Computed values

* ordered GeSe0.5S0.5 (space group P-1): strained cells' levels (r²SCAN, without spin-orbit coupling) hole deformation potential Ξh 1.7 eV
* AlSiCN (space group Pmn2_1), temperature: 600, bands: hse06, carriers: holes, doping: 19: strained cells' levels (r²SCAN, without spin-orbit coupling) hole deformation potential Ξh 5.1 eV
* Bi2SnTe4 (space group R-3m): strained cells' levels (r²SCAN, without spin-orbit coupling) hole deformation potential Ξh 4.1 eV
* lithium zinc indium telluride LiZn2InTe4 (space group I-42m): strained cells' levels (r²SCAN, without spin-orbit coupling) hole deformation potential Ξh 1.4 eV
* Mg3SeS2 (space group Cc): strained cells' levels (r²SCAN, without spin-orbit coupling) hole deformation potential Ξh 2.4 eV
* ordered ZnTe0.2Se0.8 (space group I-4m2): strained cells' levels (r²SCAN, without spin-orbit coupling) hole deformation potential Ξh 2.8 eV
* La2GeCl2 (space group R-3m), temperature: 900, bands: hse06, carriers: holes, doping: 19: strained cells' levels (r²SCAN, without spin-orbit coupling) hole deformation potential Ξh 1.8 eV
* ordered ZnSe0.5S0.5 (space group P-4m2): strained cells' levels (r²SCAN, without spin-orbit coupling) hole deformation potential Ξh 2.1 eV
* silver zinc gallium telluride AgZnGaTe3 (space group Cm): strained cells' levels (r²SCAN, without spin-orbit coupling) hole deformation potential Ξh 2.6 eV
* cristobalite-like germanium diselenide (space group I-42d): strained cells' levels (r²SCAN, without spin-orbit coupling) hole deformation potential Ξh 2.1 eV
* potassium niobium selenide KNbSe2 (space group P6_3/mmc): strained cells' levels (r²SCAN, without spin-orbit coupling) hole deformation potential Ξh 2.1 eV
* CdGe2O5 (space group P-1): strained cells' levels (r²SCAN, without spin-orbit coupling) hole deformation potential Ξh 1.1 eV
* bismuth scandium sulfide BiScS3 (space group R3c): strained cells' levels (r²SCAN, without spin-orbit coupling) hole deformation potential Ξh 0.3 eV
* RbGe3As3 (space group Pnma): strained cells' levels (r²SCAN, without spin-orbit coupling) hole deformation potential Ξh 1.8 eV
* cesium telluride Cs2Te3 (space group Cmc2_1): strained cells' levels (r²SCAN, without spin-orbit coupling) hole deformation potential Ξh 1.1 eV
* SrSn2O3 (space group Pnma): strained cells' levels (r²SCAN, without spin-orbit coupling) hole deformation potential Ξh 1.9 eV
* Cu2CdSiSe3S (space group Cm): strained cells' levels (r²SCAN, without spin-orbit coupling) hole deformation potential Ξh 1.5 eV
* lead tin sulfide PbSnS2 (space group Pmc2_1): strained cells' levels (r²SCAN, without spin-orbit coupling) hole deformation potential Ξh 3.2 eV
* Be2Sn2AsP3 (space group C2): strained cells' levels (r²SCAN, without spin-orbit coupling) hole deformation potential Ξh 2.5 eV
* rock salt magnesium sulfide, temperature: 300, bands: hse06, carriers: holes, doping: 19: strained cells' levels (r²SCAN, without spin-orbit coupling) hole deformation potential Ξh 1.4 eV
* ilmenite-type CuVO3 (space group R-3): strained cells' levels (r²SCAN, without spin-orbit coupling) hole deformation potential Ξh 1.9 eV
* Sn7GeO16 (space group Immm): strained cells' levels (r²SCAN, without spin-orbit coupling) hole deformation potential Ξh 1.4 eV
* hafnium tin telluride HfSnTe4 (space group Cmc2_1): strained cells' levels (r²SCAN, without spin-orbit coupling) hole deformation potential Ξh 1.1 eV
* Ag2HgSiTe4 (space group I-4), temperature: 600, bands: hse06, carriers: holes, doping: 19: strained cells' levels (r²SCAN, without spin-orbit coupling) hole deformation potential Ξh 2.8 eV